(112) Ge$_{3}$La$_{2}$LiNi$_{4}$ surface (P-4m2) by the study of adsorption in HSE06 (starting from r2SCAN's structures) => adsorption energy E$_{ads}$ of CO calculated with the HSE06 hybrid functional -1.707 eV
(11-20) HoSbTe$_{3}$ surface (R3m) by the study of adsorption in HSE06 (starting from r2SCAN+rVV10's structures) => adsorption energy E$_{ads}$ of CO calculated with the HSE06 hybrid functional -0.55 eV
strontium orthostannate (Sr$_{2}$SnO$_{4}$) (P4$_{2}$/ncm), (001) surface by the study of adsorption in HSE06 (starting from r2SCAN+rVV10's structures) => adsorption energy E$_{ads}$ of CO calculated with the HSE06 hybrid functional -0.82 eV
(10-1) Pb$_{2}$Te$_{3}$ surface (C2/c) by the study of adsorption in HSE06 (starting from r2SCAN+rVV10's structures) => adsorption energy E$_{ads}$ of CO calculated with the HSE06 hybrid functional -0.03 eV
(11-20) Ga$_{4}$HgSb$_{4}$Te surface (R3m) by the study of adsorption in HSE06 (starting from r2SCAN's structures) => adsorption energy E$_{ads}$ of CO calculated with the HSE06 hybrid functional -0.27 eV
Hf5Si3 (P63/mcm), (11-22) surface by the study of adsorption in HSE06 (starting from r2SCAN's structures) => adsorption energy E$_{ads}$ of CO calculated with the HSE06 hybrid functional -4.46 eV
TiNb4Mo3 (Pmmm), (001) surface by the study of adsorption in HSE06 (starting from r2SCAN's structures) => adsorption energy E$_{ads}$ of CO calculated with the HSE06 hybrid functional -3.432 eV
(100) Ag$_{2}$HgS$_{2}$SnTe$_{2}$ surface (C2) by the study of adsorption in HSE06 (starting from r2SCAN+rVV10's structures) => adsorption energy E$_{ads}$ of CO calculated with the HSE06 hybrid functional -0.05 eV
(101) AgHC$_{2}$O$_{2}$ surface (P2$_{1}$/c), slab: large by the study of adsorption in HSE06 (starting from r2SCAN+rVV10's structures) => adsorption energy E$_{ads}$ of CO calculated with the HSE06 hybrid functional -0.49 eV
(112) HgSe$_{2}$Zn surface (P-4m2) by the study of adsorption in HSE06 (starting from r2SCAN+rVV10's structures) => adsorption energy E$_{ads}$ of CO calculated with the HSE06 hybrid functional -0.18 eV
(110) Ga$_{2}$GeSe surface (I-42d) by the study of adsorption in HSE06 (starting from r2SCAN+rVV10's structures) => adsorption energy E$_{ads}$ of CO calculated with the HSE06 hybrid functional -0.18 eV
(010) Ag$_{2}$GeHgSSe$_{3}$ surface (Cm) by the study of adsorption in HSE06 (starting from r2SCAN+rVV10's structures) => adsorption energy E$_{ads}$ of CO calculated with the HSE06 hybrid functional -0.19 eV
(010) TaW surface (Cmmm) by the study of adsorption in HSE06 (starting from r2SCAN's structures) => adsorption energy E$_{ads}$ of CO calculated with the HSE06 hybrid functional -2.539 eV
V3W (Cmmm), (001) surface by the study of adsorption in HSE06 (starting from r2SCAN's structures) => adsorption energy E$_{ads}$ of CO calculated with the HSE06 hybrid functional -3.538 eV
(010) HgTe$_{3}$Zn$_{2}$ surface (Cc) by the study of adsorption in HSE06 (starting from r2SCAN+rVV10's structures) => adsorption energy E$_{ads}$ of CO calculated with the HSE06 hybrid functional -0.16 eV
(110) Al$_{2}$SiTe surface (I-42d) by the study of adsorption in HSE06 (starting from r2SCAN's structures) => adsorption energy E$_{ads}$ of CO calculated with the HSE06 hybrid functional -0.49 eV